Relaxed structures from a DFT study of these cases:
- the reaction Ga(OCH3)2* + F* + CH3OH(g) → Ga(OCH3)3* + HF(g) at a top Ga atom (originally bonded to 3 N and 3 F) on GaN(0001), with three F for every four top Ga atoms
- the reaction Ga(OCH3)2* + F* + Si(CH3)3(OCH3)(g) → Ga(OCH3)3* + SiF(CH3)3(g) at a top Ga atom (originally bonded to 3 N and 3 F) on GaN(0001), with three F for every four top Ga atoms
- a top Ga atom (originally bonded to 3 N and 3 F) carrying 2 OCH3 (the surface has 2 F fewer) on GaN(0001), with three F for every four top Ga atoms
- a top Ga atom (originally bonded to 3 N and 3 F) carrying 3 OCH3 (the surface has 3 F fewer) on GaN(0001), with three F for every four top Ga atoms

They can include metastable forms and reference structures, such as a clean host or a free molecule. Learned potentials proposed many of the starting structures, and made any amorphous part.

A slab (C3F9Ga64H21N64O3), relaxed in r2SCAN+rVV10 with the first 76 atoms held:
164
Lattice="12.7081 0 0 -6.3541 11.0056 0 0 0 30" pbc="T T F"
H 1.577 0.924 6
H 4.777 0.924 6
H 7.931 0.924 6
H 11.131 0.924 6
H 0 3.655 6
H 6.354 3.655 6
H -1.6 6.427 6
H 1.6 6.427 6
H 4.754 6.427 6
H 7.954 6.427 6
H -3.177 9.158 6
H 3.177 9.158 6
N 1.592 0.915 7.02
N 4.763 0.915 7.02
N 7.946 0.915 7.02
N 11.117 0.915 7.02
N 0 3.672 7.02
N 3.177 3.668 6.953
N 6.354 3.672 7.02
N 9.531 3.668 6.953
N -1.585 6.418 7.02
N 1.586 6.418 7.02
N 4.769 6.418 7.02
N 7.94 6.418 7.02
N -3.177 9.175 7.02
N 0 9.171 6.953
N 3.177 9.175 7.02
N 6.354 9.171 6.953
Ga 0 1.834 7.64
Ga 6.354 1.834 7.64
Ga 3.177 1.913 7.603
Ga 9.531 1.913 7.603
Ga -1.657 4.546 7.603
Ga 1.657 4.546 7.603
Ga 4.697 4.546 7.603
Ga 8.011 4.546 7.603
Ga -3.177 7.337 7.64
Ga 3.177 7.337 7.64
Ga 0 7.416 7.603
Ga 6.354 7.416 7.603
Ga -4.834 10.049 7.603
Ga -1.52 10.049 7.603
Ga 1.52 10.049 7.603
Ga 4.834 10.049 7.603
N 0 1.834 9.559
N 3.177 1.834 9.559
N 6.354 1.834 9.559
N 9.531 1.834 9.559
N -1.589 4.586 9.559
N 1.589 4.586 9.559
N 4.766 4.586 9.559
N 7.943 4.586 9.559
N -3.177 7.337 9.559
N 0 7.337 9.559
N 3.177 7.337 9.559
N 6.354 7.337 9.559
N -4.766 10.088 9.559
N -1.589 10.088 9.559
N 1.589 10.088 9.559
N 4.766 10.088 9.559
Ga 1.589 0.917 10.197
Ga 4.766 0.917 10.197
Ga 7.943 0.917 10.197
Ga 11.12 0.917 10.197
Ga 0 3.668 10.197
Ga 3.177 3.668 10.197
Ga 6.354 3.668 10.197
Ga 9.531 3.668 10.197
Ga -1.589 6.42 10.197
Ga 1.588 6.42 10.197
Ga 4.765 6.42 10.197
Ga 7.943 6.42 10.197
Ga -3.177 9.171 10.197
Ga 0 9.171 10.197
Ga 3.177 9.171 10.197
Ga 6.354 9.171 10.197
N 7.927 0.921 12.114
N 11.109 0.916 12.128
N -0.013 3.649 12.144
N 6.346 3.685 12.145
N 9.521 3.681 12.142
N -1.596 6.407 12.141
N 1.595 6.408 12.114
N 4.769 6.433 12.128
N 7.959 6.425 12.141
N -3.156 9.166 12.143
N 0.009 9.16 12.129
N 3.177 9.169 12.099
N 6.362 9.182 12.116
N 1.597 0.932 12.185
N 4.752 0.92 12.185
N 3.184 3.653 12.186
Ga -0.028 1.818 12.813
Ga 6.363 1.849 12.783
Ga 9.51 1.84 12.756
Ga -1.594 4.576 12.808
Ga 1.572 4.584 12.773
Ga 4.765 4.618 12.806
Ga 7.936 4.595 12.808
Ga -3.166 7.339 12.814
Ga 0.007 7.316 12.759
Ga 3.169 7.352 12.755
Ga 6.368 7.354 12.759
Ga -4.757 10.073 12.773
Ga -1.56 10.072 12.804
Ga 1.605 10.087 12.751
Ga 4.755 10.074 12.752
Ga 3.178 1.834 12.888
N 6.394 1.876 14.706
N 9.479 1.851 14.672
N 1.532 4.595 14.696
N 0.015 7.282 14.677
N 3.159 7.378 14.655
N 6.392 7.377 14.678
N -4.748 10.034 14.694
N 1.635 10.083 14.654
N 4.733 10.052 14.656
N -0.087 1.783 14.778
N -1.598 4.563 14.773
N 7.926 4.608 14.773
N 4.766 4.686 14.771
N -3.152 7.342 14.777
N -1.502 10.036 14.767
N 3.178 1.832 15.075
Ga 10.973 0.823 15.328
Ga 4.755 6.591 15.33
Ga 0.154 9.095 15.327
Ga 1.454 0.802 15.403
Ga 7.955 0.841 15.378
Ga 4.934 0.851 15.408
Ga -0.009 3.636 15.371
Ga 6.33 3.694 15.373
Ga 9.505 3.652 15.354
Ga 3.148 3.842 15.4
Ga -1.562 6.407 15.359
Ga 1.651 6.461 15.376
Ga 7.94 6.452 15.36
Ga -3.144 9.183 15.369
Ga 6.284 9.205 15.376
Ga 3.174 9.168 15.493
O 9.601 0.095 16.676
F 6.383 0.242 16.703
F 2.933 5.416 16.698
O 4.792 8.141 16.677
O 1.476 8.286 16.676
F -6.16 10.828 16.699
F 0.467 3.386 17.072
F 5.867 3.417 17.073
F 9.486 3.352 17.106
F -1.305 6.547 17.111
F 7.697 6.62 17.111
F -3.158 9.757 17.06
C 9.701 0.34 18.099
C 4.953 7.933 18.1
C 1.213 8.251 18.098
H 9.537 1.4 18.293
H 0.382 7.573 18.291
H 5.96 7.563 18.296
H 10.697 0.058 18.444
H 4.224 7.198 18.443
H 0.949 9.253 18.441
H 2.104 7.905 18.619
H 4.798 8.878 18.62
H 2.594 10.753 18.618

A slab (C3F9Ga64H21N64O3), relaxed in r2SCAN+rVV10 with the first 76 atoms held:
164
Lattice="12.7081 0 0 -6.3541 11.0056 0 0 0 30" pbc="T T F"
H 1.577 0.924 6
H 4.777 0.924 6
H 7.931 0.924 6
H 11.131 0.924 6
H 0 3.655 6
H 6.354 3.655 6
H -1.6 6.427 6
H 1.6 6.427 6
H 4.754 6.427 6
H 7.954 6.427 6
H -3.177 9.158 6
H 3.177 9.158 6
N 1.592 0.915 7.02
N 4.763 0.915 7.02
N 7.946 0.915 7.02
N 11.117 0.915 7.02
N 0 3.672 7.02
N 3.177 3.668 6.953
N 6.354 3.672 7.02
N 9.531 3.668 6.953
N -1.585 6.418 7.02
N 1.586 6.418 7.02
N 4.769 6.418 7.02
N 7.94 6.418 7.02
N -3.177 9.175 7.02
N 0 9.171 6.953
N 3.177 9.175 7.02
N 6.354 9.171 6.953
Ga 0 1.834 7.64
Ga 6.354 1.834 7.64
Ga 3.177 1.913 7.603
Ga 9.531 1.913 7.603
Ga -1.657 4.546 7.603
Ga 1.657 4.546 7.603
Ga 4.697 4.546 7.603
Ga 8.011 4.546 7.603
Ga -3.177 7.337 7.64
Ga 3.177 7.337 7.64
Ga 0 7.416 7.603
Ga 6.354 7.416 7.603
Ga -4.834 10.049 7.603
Ga -1.52 10.049 7.603
Ga 1.52 10.049 7.603
Ga 4.834 10.049 7.603
N 0 1.834 9.559
N 3.177 1.834 9.559
N 6.354 1.834 9.559
N 9.531 1.834 9.559
N -1.589 4.586 9.559
N 1.589 4.586 9.559
N 4.766 4.586 9.559
N 7.943 4.586 9.559
N -3.177 7.337 9.559
N 0 7.337 9.559
N 3.177 7.337 9.559
N 6.354 7.337 9.559
N -4.766 10.088 9.559
N -1.589 10.088 9.559
N 1.589 10.088 9.559
N 4.766 10.088 9.559
Ga 1.589 0.917 10.197
Ga 4.766 0.917 10.197
Ga 7.943 0.917 10.197
Ga 11.12 0.917 10.197
Ga 0 3.668 10.197
Ga 3.177 3.668 10.197
Ga 6.354 3.668 10.197
Ga 9.531 3.668 10.197
Ga -1.589 6.42 10.197
Ga 1.588 6.42 10.197
Ga 4.765 6.42 10.197
Ga 7.943 6.42 10.197
Ga -3.177 9.171 10.197
Ga 0 9.171 10.197
Ga 3.177 9.171 10.197
Ga 6.354 9.171 10.197
N 7.927 0.921 12.115
N 11.109 0.916 12.128
N -0.013 3.649 12.144
N 6.346 3.685 12.145
N 9.521 3.681 12.142
N -1.596 6.407 12.141
N 1.595 6.408 12.114
N 4.768 6.433 12.128
N 7.959 6.425 12.141
N -3.156 9.167 12.143
N 0.009 9.16 12.129
N 3.177 9.169 12.099
N 6.361 9.181 12.116
N 1.597 0.931 12.184
N 4.752 0.921 12.185
N 3.184 3.653 12.187
Ga -0.028 1.818 12.813
Ga 6.363 1.849 12.784
Ga 9.51 1.84 12.756
Ga -1.593 4.577 12.808
Ga 1.572 4.585 12.774
Ga 4.766 4.618 12.807
Ga 7.937 4.596 12.808
Ga -3.166 7.339 12.814
Ga 0.007 7.317 12.758
Ga 3.169 7.352 12.756
Ga 6.368 7.353 12.759
Ga -4.758 10.074 12.772
Ga -1.559 10.071 12.803
Ga 1.605 10.087 12.751
Ga 4.755 10.074 12.751
Ga 3.178 1.833 12.888
N 6.393 1.876 14.708
N 9.478 1.851 14.672
N 1.532 4.596 14.697
N 0.015 7.281 14.675
N 3.158 7.38 14.657
N 6.392 7.376 14.677
N -4.749 10.033 14.693
N 1.634 10.082 14.655
N 4.734 10.053 14.655
N -0.086 1.783 14.778
N -1.598 4.564 14.772
N 7.928 4.609 14.772
N 4.767 4.685 14.773
N -3.152 7.344 14.778
N -1.501 10.035 14.764
N 3.178 1.831 15.076
Ga 10.974 0.824 15.327
Ga 4.754 6.591 15.332
Ga 0.153 9.093 15.328
Ga 1.454 0.799 15.405
Ga 4.932 0.847 15.409
Ga 7.954 0.841 15.376
Ga -0.01 3.636 15.372
Ga 6.333 3.696 15.374
Ga 9.507 3.653 15.354
Ga 3.147 3.842 15.399
Ga -1.561 6.408 15.358
Ga 1.65 6.462 15.377
Ga 7.94 6.452 15.359
Ga -3.143 9.186 15.366
Ga 6.284 9.204 15.375
Ga 3.175 9.17 15.494
O 9.601 0.091 16.676
F 6.375 0.241 16.704
F 2.934 5.416 16.699
O 4.793 8.141 16.678
O 1.471 8.282 16.677
F -6.157 10.828 16.699
F 0.459 3.39 17.075
F 5.897 3.436 17.083
F 9.498 3.354 17.105
F -1.304 6.555 17.11
F 7.696 6.627 17.11
F -3.155 9.781 17.052
C 9.7 0.341 18.098
C 4.956 7.931 18.1
C 1.209 8.249 18.1
H 9.562 1.406 18.283
H 0.369 7.583 18.294
H 5.959 7.551 18.293
H 10.687 0.037 18.449
H 4.22 7.203 18.444
H 0.961 9.254 18.445
H 2.096 7.888 18.618
H 4.811 8.877 18.62
H 2.577 10.777 18.617

A slab (C3F9Ga64H21N64O3), relaxed in r2SCAN+rVV10 with the first 76 atoms held:
164
Lattice="12.7081 0 0 -6.3541 11.0056 0 0 0 30" pbc="T T F"
H 1.577 0.924 6
H 4.777 0.924 6
H 7.931 0.924 6
H 11.131 0.924 6
H 0 3.655 6
H 6.354 3.655 6
H -1.6 6.427 6
H 1.6 6.427 6
H 4.754 6.427 6
H 7.954 6.427 6
H -3.177 9.158 6
H 3.177 9.158 6
N 1.592 0.915 7.02
N 4.763 0.915 7.02
N 7.946 0.915 7.02
N 11.117 0.915 7.02
N 0 3.672 7.02
N 3.177 3.668 6.953
N 6.354 3.672 7.02
N 9.531 3.668 6.953
N -1.585 6.418 7.02
N 1.586 6.418 7.02
N 4.769 6.418 7.02
N 7.94 6.418 7.02
N -3.177 9.175 7.02
N 0 9.171 6.953
N 3.177 9.175 7.02
N 6.354 9.171 6.953
Ga 0 1.834 7.64
Ga 6.354 1.834 7.64
Ga 3.177 1.913 7.603
Ga 9.531 1.913 7.603
Ga -1.657 4.546 7.603
Ga 1.657 4.546 7.603
Ga 4.697 4.546 7.603
Ga 8.011 4.546 7.603
Ga -3.177 7.337 7.64
Ga 3.177 7.337 7.64
Ga 0 7.416 7.603
Ga 6.354 7.416 7.603
Ga -4.834 10.049 7.603
Ga -1.52 10.049 7.603
Ga 1.52 10.049 7.603
Ga 4.834 10.049 7.603
N 0 1.834 9.559
N 3.177 1.834 9.559
N 6.354 1.834 9.559
N 9.531 1.834 9.559
N -1.589 4.586 9.559
N 1.589 4.586 9.559
N 4.766 4.586 9.559
N 7.943 4.586 9.559
N -3.177 7.337 9.559
N 0 7.337 9.559
N 3.177 7.337 9.559
N 6.354 7.337 9.559
N -4.766 10.088 9.559
N -1.589 10.088 9.559
N 1.589 10.088 9.559
N 4.766 10.088 9.559
Ga 1.589 0.917 10.197
Ga 4.766 0.917 10.197
Ga 7.943 0.917 10.197
Ga 11.12 0.917 10.197
Ga 0 3.668 10.197
Ga 3.177 3.668 10.197
Ga 6.354 3.668 10.197
Ga 9.531 3.668 10.197
Ga -1.589 6.42 10.197
Ga 1.588 6.42 10.197
Ga 4.765 6.42 10.197
Ga 7.943 6.42 10.197
Ga -3.177 9.171 10.197
Ga 0 9.171 10.197
Ga 3.177 9.171 10.197
Ga 6.354 9.171 10.197
N 7.953 0.916 12.128
N 11.135 0.921 12.114
N 6.368 3.648 12.144
N 0.008 3.684 12.146
N 9.541 3.682 12.142
N -1.604 6.426 12.142
N 1.585 6.432 12.128
N 4.76 6.407 12.113
N 7.95 6.408 12.141
N -3.198 9.166 12.142
N -0.007 9.182 12.116
N 3.178 9.168 12.099
N 6.345 9.16 12.128
N 1.601 0.921 12.185
N 4.757 0.932 12.184
N 3.17 3.653 12.187
Ga -0.01 1.848 12.785
Ga 6.382 1.817 12.814
Ga 9.551 1.841 12.755
Ga -1.582 4.596 12.808
Ga 1.588 4.617 12.807
Ga 4.783 4.584 12.773
Ga 7.948 4.577 12.807
Ga -3.187 7.339 12.815
Ga 6.347 7.317 12.758
Ga -0.013 7.354 12.761
Ga 3.185 7.351 12.754
Ga -4.795 10.071 12.802
Ga -1.597 10.074 12.77
Ga 1.6 10.074 12.753
Ga 4.749 10.087 12.751
Ga 3.175 1.833 12.888
N -0.041 1.874 14.71
N 9.582 1.854 14.67
N 4.823 4.593 14.696
N 6.339 7.282 14.677
N -0.036 7.378 14.681
N 3.197 7.376 14.653
N -1.607 10.035 14.69
N 1.623 10.053 14.657
N 4.719 10.082 14.655
N 6.44 1.782 14.781
N -1.572 4.61 14.772
N 7.952 4.565 14.772
N 1.587 4.685 14.773
N -3.202 7.343 14.779
N -4.852 10.034 14.762
N 3.174 1.831 15.074
Ga 8.09 0.825 15.328
Ga 1.603 6.59 15.332
Ga 6.201 9.096 15.328
Ga 1.421 0.846 15.41
Ga 4.897 0.8 15.402
Ga 11.103 0.841 15.377
Ga 6.365 3.636 15.373
Ga 0.022 3.694 15.374
Ga 9.556 3.655 15.353
Ga 3.206 3.84 15.396
Ga 7.915 6.409 15.359
Ga -1.584 6.452 15.361
Ga 4.705 6.459 15.375
Ga -3.211 9.185 15.366
Ga 0.07 9.208 15.373
Ga 3.181 9.163 15.495
O 9.468 0.105 16.677
F -0.012 0.231 16.704
F 3.42 5.417 16.696
O 1.578 8.138 16.678
O 4.878 8.288 16.677
F -0.194 10.816 16.698
F 0.463 3.427 17.08
F 5.903 3.395 17.077
F 9.569 3.364 17.105
F -1.336 6.623 17.112
F 7.651 6.555 17.11
F -3.194 9.785 17.05
C 9.372 0.351 18.1
C 1.414 7.934 18.101
C 5.136 8.255 18.1
H 9.527 1.413 18.291
H 0.406 7.568 18.294
H 5.962 7.572 18.297
H 8.379 0.062 18.448
H 2.138 7.194 18.447
H 5.405 9.255 18.443
H 4.241 7.915 18.618
H 1.573 8.877 18.62
H 3.777 10.772 18.617

A slab (C3F9Ga64H21N64O3), relaxed in r2SCAN+rVV10 with the first 76 atoms held:
164
Lattice="12.7081 0 0 -6.3541 11.0056 0 0 0 30" pbc="T T F"
H 1.577 0.924 6
H 4.777 0.924 6
H 7.931 0.924 6
H 11.131 0.924 6
H 0 3.655 6
H 6.354 3.655 6
H -1.6 6.427 6
H 1.6 6.427 6
H 4.754 6.427 6
H 7.954 6.427 6
H -3.177 9.158 6
H 3.177 9.158 6
N 1.592 0.915 7.02
N 4.763 0.915 7.02
N 7.946 0.915 7.02
N 11.117 0.915 7.02
N 0 3.672 7.02
N 3.177 3.668 6.953
N 6.354 3.672 7.02
N 9.531 3.668 6.953
N -1.585 6.418 7.02
N 1.586 6.418 7.02
N 4.769 6.418 7.02
N 7.94 6.418 7.02
N -3.177 9.175 7.02
N 0 9.171 6.953
N 3.177 9.175 7.02
N 6.354 9.171 6.953
Ga 0 1.834 7.64
Ga 6.354 1.834 7.64
Ga 3.177 1.913 7.603
Ga 9.531 1.913 7.603
Ga -1.657 4.546 7.603
Ga 1.657 4.546 7.603
Ga 4.697 4.546 7.603
Ga 8.011 4.546 7.603
Ga -3.177 7.337 7.64
Ga 3.177 7.337 7.64
Ga 0 7.416 7.603
Ga 6.354 7.416 7.603
Ga -4.834 10.049 7.603
Ga -1.52 10.049 7.603
Ga 1.52 10.049 7.603
Ga 4.834 10.049 7.603
N 0 1.834 9.559
N 3.177 1.834 9.559
N 6.354 1.834 9.559
N 9.531 1.834 9.559
N -1.589 4.586 9.559
N 1.589 4.586 9.559
N 4.766 4.586 9.559
N 7.943 4.586 9.559
N -3.177 7.337 9.559
N 0 7.337 9.559
N 3.177 7.337 9.559
N 6.354 7.337 9.559
N -4.766 10.088 9.559
N -1.589 10.088 9.559
N 1.589 10.088 9.559
N 4.766 10.088 9.559
Ga 1.589 0.917 10.197
Ga 4.766 0.917 10.197
Ga 7.943 0.917 10.197
Ga 11.12 0.917 10.197
Ga 0 3.668 10.197
Ga 3.177 3.668 10.197
Ga 6.354 3.668 10.197
Ga 9.531 3.668 10.197
Ga -1.589 6.42 10.197
Ga 1.588 6.42 10.197
Ga 4.765 6.42 10.197
Ga 7.943 6.42 10.197
Ga -3.177 9.171 10.197
Ga 0 9.171 10.197
Ga 3.177 9.171 10.197
Ga 6.354 9.171 10.197
N 7.954 0.917 12.127
N 11.135 0.921 12.114
N 6.366 3.65 12.144
N 0.008 3.686 12.144
N 9.541 3.679 12.143
N -1.606 6.423 12.141
N 1.586 6.433 12.128
N 4.758 6.409 12.114
N 7.95 6.406 12.141
N -3.198 9.166 12.145
N -0.009 9.181 12.115
N 3.177 9.169 12.099
N 6.346 9.161 12.129
N 1.604 0.92 12.185
N 4.758 0.931 12.185
N 3.171 3.654 12.186
Ga 1.597 10.074 12.75
Ga -0.008 1.849 12.779
Ga 6.383 1.818 12.811
Ga 9.552 1.838 12.759
Ga -1.583 4.594 12.808
Ga 1.589 4.618 12.806
Ga 4.782 4.586 12.775
Ga 7.947 4.575 12.808
Ga -3.188 7.337 12.815
Ga 6.347 7.317 12.757
Ga -0.015 7.353 12.757
Ga 3.184 7.353 12.757
Ga -4.794 10.072 12.806
Ga -1.597 10.073 12.775
Ga 4.748 10.087 12.751
Ga 3.178 1.835 12.888
N 9.586 1.846 14.678
N -0.036 1.878 14.7
N 4.822 4.6 14.698
N 6.34 7.284 14.674
N -0.041 7.374 14.674
N 3.193 7.381 14.659
N -1.607 10.034 14.698
N 1.616 10.053 14.651
N 4.717 10.081 14.654
N 6.443 1.785 14.774
N -1.573 4.605 14.773
N 7.952 4.56 14.773
N 1.588 4.687 14.771
N -3.203 7.339 14.78
N -4.852 10.038 14.772
N 3.178 1.835 15.075
Ga 8.086 0.822 15.331
Ga 1.597 6.591 15.329
Ga 6.199 9.094 15.327
Ga 4.904 0.804 15.405
Ga 11.115 0.84 15.375
Ga 1.425 0.856 15.4
Ga 6.362 3.636 15.371
Ga 9.556 3.65 15.357
Ga 0.025 3.694 15.371
Ga 3.207 3.846 15.403
Ga -1.586 6.448 15.359
Ga 7.913 6.405 15.358
Ga 4.704 6.466 15.379
Ga -3.21 9.18 15.371
Ga 0.07 9.201 15.373
Ga 3.173 9.174 15.494
O 9.442 0.078 16.678
F -0.055 0.249 16.697
F 3.415 5.412 16.7
O 1.549 8.149 16.675
O 4.88 8.277 16.677
F -0.199 10.847 16.7
F 0.488 3.41 17.07
F 5.87 3.372 17.067
F 9.568 3.356 17.109
F 7.632 6.528 17.108
F -1.325 6.599 17.11
F -3.193 9.723 17.071
C 9.342 0.32 18.101
C 1.387 7.947 18.098
C 5.141 8.242 18.099
H 9.545 1.372 18.3
H 0.387 7.559 18.293
H 5.973 7.565 18.294
H 8.335 0.075 18.44
H 2.129 7.227 18.447
H 5.4 9.244 18.443
H 4.25 7.892 18.618
H 1.523 8.897 18.613
H 3.714 10.702 18.622
